Computed values

[DFT (r2SCAN)] MgAl₂O₄ (Pmma, orthorhombic): formation energy = -3.22 eV/atom; vs experiment: MgAl2O4 (spinel, Fd-3m): formation enthalpy = -2299.9 kJ/mol
[hybrid DFT (HSE06)] V₂O₅ (P4/n, tetragonal): formation energy = -2.36 eV/atom; vs experiment: V2O5 (Pmmn): formation enthalpy = -1600 kJ/mol (298 K)
[DFT (r2SCAN)] HfTiZn₃Ga₂Ge (Pmmm, orthorhombic): formation energy = -0.36 eV/atom
[r2SCAN+rVV10] BaCHF₂ (P3̄, trigonal): formation energy = -2.57 eV/atom
[DFT (r2SCAN)] MoGeSi (P4/mmm, tetragonal): formation energy = -0.26 eV/atom
[DFT (r2SCAN)] Sc₅Pt₂₆Te₁₀ (P2/m, monoclinic): formation energy = -0.70 eV/atom
[r2SCAN+rVV10] Tl₃ZnCl₅ (I4/mcm, tetragonal): formation energy = -1.32 eV/atom
[DFT (r2SCAN)] HfTi₂O₆ (C2/m, monoclinic): formation energy = -3.43 eV/atom
[optB86b-vdW] Ru₁₁HIO₄₇ (P1, triclinic): formation energy = -0.73 eV/atom
[DFT (r2SCAN)] SrAl2S4 (Fddd): formation energy = -1.71 eV/atom
[DFT (r2SCAN)] Zn8In3Ga5O20 (R3m): formation energy = -1.82 eV/atom
[r2SCAN+rVV10] NaTaN₂ (R3̄m, rhombohedral): formation energy = -1.16 eV/atom
[DFT (r2SCAN)] Sr₃In₄Ga₂As₆ (C2/m, monoclinic): formation energy = -0.78 eV/atom
[DFT (r2SCAN)] ordered Ge₀.₂₅Si₀.₇₅C (P6₃mc, hexagonal): formation energy = -0.12 eV/atom
[r2SCAN+rVV10] Cs5Li6Sc36In27Te74 (R3): formation energy = -1.07 eV/atom
[DFT (r2SCAN)] WRh4Zn3 (P4/mmm): formation energy = -0.41 eV/atom